Simulation summary

1. NaPb3 [Pm-3m]: PET-OMAD, Reuss's bound at 300 K (on a structure that the potential relaxed and DFT didn't) MLFF Reuss bound on the bulk modulus at T = 300 K 29 GPa
2. Au5Ga4Sb3 [R-3m]: r2SCAN+rVV10 magnetization M 0.00 μ_B/atom
3. cubic Be4N2S [Fd-3m]: r2SCAN meta-GGA mass density 2.67 g/cc, cohesive energy Ec 5.11 eV per atom
4. Sr2BeO3 [Cmce]: r2SCAN meta-GGA me* 0.65 m_0